First-principles data

Bi₂Se₂Te, two-dimensional structure, 2L, parallel orientation, Se eclipsing Se / LAK / ionization energy: 5.9 eV
MoSe₂, two-dimensional structure, 2L, parallel orientation, Se eclipsing Se / HSE06@PBE / ionization energy: 5.4 eV
WSeTe, sheet, two layers, parallel, Se over Te / rev-vdW-DF2 (remark: doubtful) / ionization energy: 4.2 eV
InTe, two-dimensional structure, two monolayers stacked with a 180° twist, tellurium over hollow sites / r2SCAN / ionization energy: 5.3 eV
SnS₂, two-dimensional structure / PBE+D3(BJ) / ionization energy: 6.8 eV
InGaSeTe, two-dimensional structure, two monolayers stacked with a 180° twist, tellurium over hollow sites / r²SCAN+D3(BJ) (remark: doubtful) / ionization energy: 5.9 eV
GeC, sheet, two layers, parallel, C over Ge / HSE06 (remark: doubtful) / ionization energy: 5.0 eV
GeBrI, two-dimensional structure, bilayer, 180° twist, I on top of Ge / rev-vdW-DF2 (remark: doubtful) / ionization energy: 6.6 eV
WSSe, two-dimensional structure, two monolayers stacked with a 180° twist, sulfur over hollow sites / PBE+D3(BJ) (remark: doubtful) / ionization energy: 4.3 eV
ZrS2, sheet, two layers, parallel, S over a deeper S / PBE+D3(BJ) / ionization energy: 6.4 eV
Tl₂O, two-dimensional structure, bilayer, 180° twist, Tl on top of Tl / PBEsol / ionization energy: 4.7 eV
MoTe₂, two-dimensional structure, bilayer, 180° twist, Te on top of Mo / HSE06@PBE (remark: doubtful: the step to a band edge, which was taken from another method's bands, may not hold here) / ionization energy: 4.8 eV
InGaS₂, two-dimensional structure, bilayer, 180° twist, S on top of S / HSE06 (remark: doubtful) / ionization energy: 6.4 eV
SnSiCS, two-dimensional structure, 2L, parallel orientation, Sn eclipsing Sn / HSE03 (remark: doubtful) / ionization energy: 3.6 eV
Bi₂SeTe₂, two-dimensional structure, bilayer, 180° twist, Te on top of Bi / HSE06 (remark: doubtful) / ionization energy: 5.4 eV
GeBi2Te4, sheet / HSE06@PBE / ionization energy: 5.4 eV